[HSE06 ΔSCF on r2SCAN+rVV10 geometries] hydroxylated (-111) surface of monoclinic HfO2 with 2.3 terminal and 2.3 bridging OH groups per nm², surface Hf atom (bonded to 6 O, and to O of the adsorbate; 1.6 Å below the adsorbate-free surface's top heavy atom) beside intact adsorbed RuCpEt(CO)2, adsorbed at a surface density of 0.76 × 10¹⁴ per cm² (remark: its lab check passed, but had no case like this; its calibration, in a metal, may not carry over; less sure for a transition metal in a compound): core-level Hf 4f7/2 binding energy (from the vacuum level of the adsorbate-free surface, calibrated to one measured line) = 21.65 eV